{"compound": "InGaZnO₄ (amorphous, quench rate = 3 K/ps)", "system": "Zn atom (neighbours O at 2.00, 2.00, 2.19 and 2.28 Å; H at 1.59 Å; nearest metal Zn at 2.96 Å; 1.59 Å from the defect) at interstitial H (charge -1; as H on metal; nearest metals Zn at 1.6 Å, Ga at 1.7 Å, Zn at 3.0 Å, Ga at 3.2 Å and In at 3.3 Å)", "method": "HSE06 on r2SCAN geometries", "remark": "such values missed their lab check; a learned potential made the glass; usually not the lowest form at this charge", "zinc-67 quadrupolar coupling C_Q [MHz]": 32.0, "asymmetry ηQ of the quadrupole coupling tensor": 0.85}
{"compound": "clean (0001) surface of ruthenium", "system": "O atom (bonded to C and Hf, and to Ru of the surface; one of 3 alike) of intact adsorbed Hf(OtBu)4, surface coverage 0.63 nm⁻²", "method": "r2SCAN+rVV10", "oxygen–carbon bond length [angstrom]": 1.44, "oxygen–hafnium bond length [angstrom]": 2.17, "d(O–Ru_surf) [angstrom]": 2.19, "height relative to the topmost heavy atom of the surface before adsorption [angstrom]": 2.3}
{"compound": "alpha-quartz GeO₂", "space_group": "P3₁21", "system": "fluorine–aluminum complex (F_O–Al_Ge), charge -1, spin 1/2, about C1 symmetry, nucleus: O with 2 Ge at 1.73 to 1.79 Å, 1.79 Å from the atom with the most spin, the lower in isotropic coupling's size of 2 such", "method": "DD-PBE0 on HSE06 geometries", "remark": "this charge is never the stable one", "Fermi contact hyperfine coupling a_iso of ¹⁷O [MHz]": -61.9, "¹⁷O anisotropic HFCC A_aniso (A∥ = A_iso + 2A_aniso) [MHz]": -15.1, "¹⁷O quadrupole coupling constant [MHz]": -7.25, "spin-up minus spin-down electron count in the atom's Voronoi cell [electrons]": 0.087}
{"compound": "amorphous Ta60N15O25", "system": "melt-quenched", "method": "PBEsol", "remark": "a learned potential made the glass", "representative N-to-nearest-N distance [angstrom]": 2.94, "typical distance from N to its nearest O neighbor [angstrom]": 2.74, "typical distance from N to its nearest Ta neighbor [angstrom]": 2.05, "representative O-to-nearest-O distance [angstrom]": 2.60, "typical distance from O to its nearest Ta neighbor [angstrom]": 2.02, "representative Ta-to-nearest-Ta distance [angstrom]": 2.77}